Calculations on demicheleite-(Cl) (bismuth sulfochloride) with a fit to the RPA's screening (on r2SCAN's bands) yield a reciprocal screening length of 1.21 Å⁻¹.